First-principles data

compound, symmetry, method, unscreened plasma frequency [eV], root mean square (RMS) electron velocity on the Fermi surface [×10⁵ m/s], bulk resistivity × electron mean free path [×10⁻¹⁶ Ω m²], lowest Drude plasma frequency [eV], largest principal value of ωp [eV], product of bulk resistivity and mean free path (ρ0λ) along the optimal axis [×10⁻¹⁶ Ω m²]
monoclinic Au4GeIn, C2/m, DFT-r2SCAN, 4.37, 7.15, 19.5, 3.42, 5.14, 14.5
monoclinic Cu2La2Mg3, C2/m, DFT-r2SCAN, 2.97, 3.98, 23.7, 2.73, 3.14, 21.7
LaYPdGa, Amm2, DFT-r2SCAN, 2.89, 3.49, 21.8, 2.20, 3.62, 15.5
orthorhombic CsI4Sn, Cmcm, r2SCAN+rVV10, 1.61, 4.20, 89.2, 0.40, 2.24, 44.7
orthorhombic CuScY2, Pnma, DFT-r2SCAN, 1.12, 1.71, 72.7, 0.98, 1.29, 54.1
tetragonal Ge2PrRh2, I4/mmm, DFT-r2SCAN, 4.03, 4.39, 15.8, 3.36, 5.12, 11.0
monoclinic Au2Cu4Ni3, C2/m, DFT-r2SCAN, 4.86, 4.68, 11.7, 4.44, 5.21, 10.6
trigonal Ag5HgO6Sb, P-31c, DFT-r2SCAN, 0.45, 2.08, 668, 0.43, 0.46, 647
tetragonal BaLaMn2Se5, P4/mmm, r2SCAN+rVV10, 2.52, 7.33, 61.8, 0.14, 3.09, 41.2
orthorhombic GaLa4NSi, Cmcm, DFT-r2SCAN, 1.74, 2.52, 43.8, 1.68, 1.83, 40.9
tetragonal Hf5MnRh4, P4/mmm, DFT-r2SCAN, 5.14, 5.43, 10.4, 3.09, 5.91, 7.96
tetragonal Hf2MoZn, P4/mmm, DFT-r2SCAN, 4.82, 4.47, 10.0, 4.06, 5.15, 8.77
orthorhombic Pd3Si2Sr3, Pnma, DFT-r2SCAN, 1.92, 2.91, 41.9, 1.75, 2.01, 37.9
monoclinic As4Hf2NiPd3Zr, Pm, DFT-r2SCAN, 0.93, 2.44, 152, 0.69, 1.05, 107
LaY3Al8, P3m1, DFT-r2SCAN, 3.49, 4.17, 18.7, 3.32, 3.80, 16.7
tetragonal Fe2IrNi, I4/mmm, DFT-r2SCAN, 4.27, 3.79, 10.7, 3.42, 5.58, 6.30